Within LAK ΔSCF on r2SCAN geometries, an O atom (neighbours Zn at 1.96 Å (which has 4 O), Zn at 1.99 Å (3 O), Zn at 2.05 Å (4 O), In at 2.08 Å (6 O); 2.52 Å from the defect) at an O vacancy with one H 2.1 Å away (charge -1; as H on metal; the missing O was bonded to 2 Ga and 1 Zn; the metals nearest to the vacant site are Ga at 1.4 Å, Ga at 1.4 Å, Zn at 2.1 Å, In at 3.1 Å and Zn at 3.1 Å) in non-crystalline In–Ga–Zn oxide with [In]:[Ga]:[Zn] = 1:1:2 (remark: not checked against measurements; a learned potential made the glass; metals trap two of the electrons, and in HSE06 such forms are almost never as stable as charge +1; without the cell's charged background, about 0.2 eV higher per unit of positive charge) is found to have an O 1s core-level binding energy shift relative to the O average in the defect-free film of -1.02 eV. Within ωB97M-V//r2SCAN+rVV10, the reaction Ga(CH3)3(g) + H* → Ga(CH3)2* + CH4(g) (exchange with a surface group; the two bonds swap partners) at a surface Ge atom on hydrogen-covered germanium (111) surface (slab model with a 1.25 nm² lateral cell) (remark: not checked against measurements) is found to have a binding energy before reaction (negative if bound) of -0.41 eV, a reaction energy after desorption of the gaseous product, relative to the separated reactants of -1.07 eV, a reaction energy to the adsorbed product state, referenced to the separated reactants, before desorption of -1.26 eV and a desorption energy E_des (gaseous product) of 0.19 eV. the reaction Ru(EtCp)2(g) + AlH(CH3)2(g) → RuAl(s) + 14/3 CH3CCH(g) + 5/12 C2H4(g) + 7/6 CH4(g) was studied in rev-vdW-DF2 (remark: this method missed its lab check, putting depositions too far uphill), where its electronic reaction energy ΔE_r equals 6.37 eV, its Δ_rG at 200 °C, p_i = 1 bar for every gas equals 2.62 eV, its Δ_rG at 300 °C, p_i = 1 bar for every gas equals 1.90 eV and its Δ_rG at 400 °C, p_i = 1 bar for every gas equals 1.19 eV. the cleavage of the Al–O bond by aqueous F⁻ in the AlCl2(H2O)-OAl(OH)2(H2O) cluster model of Al2O3 (3 additional explicit waters, etchant concentration 1 mol/L, via initial coordination of the entering group to the metal) was studied in r2SCAN-D4/SMD//B3LYP-D4 (remark: this method missed its lab check; the metal has fewer neighbors than in many solids, so may react far more easily than its film; the metal may hold too few waters; ωB97M-V's barriers on metals are below measured ones; forms with a further bridge, which can be much lower, were left out), where its Δ‡G at 25 °C (greatest increase from the reactants or any preceding local minimum) equals 45.1 kJ mol⁻¹ and its log10 of the per-bond transition state theory rate in s⁻¹ at 25 °C in 1 M etchant equals 4.9. OCCH2CO adsorbed on Ir(100) was studied in rev-vdW-DF2 (remark: this method missed its lab check), where its E_f [H2O(g)/CH4(g)/H2(g) reference] equals 3.09 eV. Cr on Zn's site in wurtzite ZnO (P63mc) (charge +2, 2 unpaired electrons) was studied in PBEsol, where its shortest Cr–O distance around Cr (×4) equals 1.80 Å and its Cr–O bond-stretching force constant (4 nearest O neighbours) equals 13.9 eV/Å². Within r2SCAN with half a core hole, an O atom (of a hydroxyl; neighbours Ga at 1.87 Å (which has 4 O), In at 2.16 Å (5 O); H at 0.996 Å; 1.0 Å from the defect) at interstitial H (charge +1; as a hydroxyl; nearest metals Ga at 2.3 Å, Ga at 2.5 Å, In at 2.7 Å, In at 2.8 Å and Ga at 3.3 Å) in amorphous oxide of In and Ga in the atomic ratio 1:1 (1 eV broadening, energies calibrated against the measured ZnO peak) (remark: such values missed their lab check; a learned potential made the glass; includes a lasting rearrangement of the glass) is found to have an oxygen K-edge XAS onset (0.25 Mb cross-section threshold) of 533.49 eV, a centre of gravity of the oxygen K-edge X-ray absorption spectrum over 528–548 eV of 540.38 eV and an O K-edge absorption peak energy (single peak) of 541.2 eV. A complex of carbon at the aluminum position and germanium at the aluminum position in α-Al2O3 (lowest-energy configuration for each charge state) was studied in r2SCAN (remark: not checked against measurements), where its defect relaxation volume for q = 0 equals 1.5 Å^3, its slope of the defect formation energy versus biaxial strain in the (001) plane (tensile positive) for charge state 0 equals 21 meV/% and its formation energy change per unit tensile strain under [100] uniaxial stress, defect charge 0 equals 7 meV/%. Within HSE06 on r2SCAN+rVV10 geometries, polar orthorhombic Hf0.5Zr0.5O2 (space group 29) with cation-site Ba at 3.12% and compensating O vacancies on 1.56% of the O sublattice (film orientation (111), biaxial strain +2%, one Zr16Hf15BaO63 SQS, switching path: uniform, polar ↔ spacer layer swap) (remark: another path to the same state is lower) is found to have a calculated band gap (at the transition state) of 5.45 eV. the reaction Cu(hfac)(cod)* → Cu(cod)* + hfac* on Al-terminated θ-CuAl2(001) precovered with 3.8 C2H5 per nm² (1.83 nm² cell, cod: 1,5-cyclooctadiene, hfac: hexafluoroacetylacetonate) was studied in harmonic transition-state theory on r2SCAN+rVV10//rev-vdW-DF2 (remark: the same calculation in rev-vdW-DF2 missed its lab check on clean surfaces' barriers; the layer rearranges into a higher form than its reference, and a lower one may exist; an adsorbed state may be short-lived; it may split as it lands; may be too fast, as any rise to the separated fragments isn't counted), where its log₁₀ of the forward rate constant k_f (s⁻¹) at 200 °C equals 10.0, its log₁₀ of the forward rate constant k_f (s⁻¹) at 300 °C equals 10.5 and its log₁₀ of the forward rate constant k_f (s⁻¹) at 400 °C equals 10.9. Within r2SCAN ΔSCF, beryllium at the carbon position in 4H-SiC (4H polytype, charge +2, on the C site with 4 Si at 1.89 Å, atom: Be with 3 C at 1.83 to 1.84 Å and 6 Si at 2.20 to 2.44 Å, part of the defect) (remark: such values missed their lab check, which had only other elements; functionals differ on Be's initial-state shifts) is found to have an initial-state Be 1s binding-energy shift with respect to the Be_Si defect with charge -2 of 3.85 eV and a core-hole screening contribution to the Be 1s binding-energy shift with respect to substitutional Be_Si with charge -2 of -0.21 eV. Within r2SCAN, the Si dangling bond with one Ge, one O and one Si neighbour near the interface of HfO2/SiO2 on (001)-oriented Si0.5Ge0.5 strained to Si (0.4 Å into the Si0.5Ge0.5 from interface 4, the lower (001) face of Si0.5Ge0.5 against SiO2, total charge 0, reaction: Si-H + H′2 → Si-H′ + HH′) (remark: one path at one site in one model; the products have a lower arrangement; the same calculation in HSE06 missed its lab check) is found to have an E_TS − E_FS of 1.65 eV and a ΔE = E_final − E_initial of 0.67 eV.